First-principles data

According to r2SCAN+SOC, PaYN2Se (I4mm, #107) has a r2SCAN+SOC band gap of 1.74 eV.

At the r2SCAN+SOC level, Yb2CaSbBr3 (P4/mmm, #123) shows a r2SCAN+SOC band gap of 0.00 eV.

According to r2SCAN+SOC, InYSrCl6 (P-31c, #163) has a r2SCAN+SOC band gap of 3.76 eV.

At the r2SCAN+SOC level, Tl2Na2OBr2 (I4/mmm, #139) shows a r2SCAN+SOC band gap of 2.51 eV.

At the r2SCAN+SOC level, In4AsP3 (P-43m, #215) shows a r2SCAN+SOC band gap of 0.79 eV.

According to r2SCAN+SOC, CsRbNaBP2 (C2/m) has a r2SCAN+SOC band gap of 2.06 eV.

At the r2SCAN+SOC level, PdY2SrO5 (P4/mbm, #127) shows a r2SCAN+SOC band gap of 2.63 eV.

According to r2SCAN+SOC, SnAgYTe3 (Cmcm, #63) has a r2SCAN+SOC band gap of 0.33 eV.

According to r2SCAN+SOC, W3HfTl2O12 (R-3m, #166) has a r2SCAN+SOC band gap of 2.89 eV.

At the r2SCAN+SOC level, BeMgSe2 (I-42d, #122) shows a r2SCAN+SOC band gap of 3.15 eV.

According to r2SCAN+SOC, Na3Br2Cl (Immm) has a r2SCAN+SOC band gap of 5.09 eV.

At the r2SCAN+SOC level, Rb4CsI5 (R-3m, #166) shows a r2SCAN+SOC band gap of 4.22 eV.

At the r2SCAN+SOC level, Te2BrCl (C2/m) shows a r2SCAN+SOC band gap of 0.90 eV.

At the r2SCAN+SOC level, C6H13N3O11P2Zn2 (P-1, #2) shows a r2SCAN+SOC band gap of 5.06 eV.

According to r2SCAN+SOC, C14H22O4 (P21, #4) has a r2SCAN+SOC band gap of 6.05 eV.

At the r2SCAN+SOC level, SrBiO5N (Cm, #8) shows a r2SCAN+SOC band gap of 2.39 eV.

According to r2SCAN+SOC, PaIn2KCl8 (P2/m, #10) has a r2SCAN+SOC band gap of 0.72 eV.

According to r2SCAN+SOC, GaInCa2Se5 (Cmc21, #36) has a r2SCAN+SOC band gap of 1.52 eV.

At the r2SCAN+SOC level, C14H12F2N4S2 (P-1, #2) shows a r2SCAN+SOC band gap of 3.11 eV.

At the r2SCAN+SOC level, SrPbHg2F8 (I-4m2) shows a r2SCAN+SOC band gap of 2.71 eV.

According to r2SCAN+SOC, C14H8Cl5O3PS (P-1, #2) has a r2SCAN+SOC band gap of 3.69 eV.

According to r2SCAN+SOC, C10H14CuIS2 (C2/m) has a r2SCAN+SOC band gap of 2.13 eV.

According to r2SCAN+SOC, BaCs2Cl4 (Pbam, #55) has a r2SCAN+SOC band gap of 5.54 eV.

At the r2SCAN+SOC level, BeCs2Br4 (P21/m, #11) shows a r2SCAN+SOC band gap of 5.17 eV.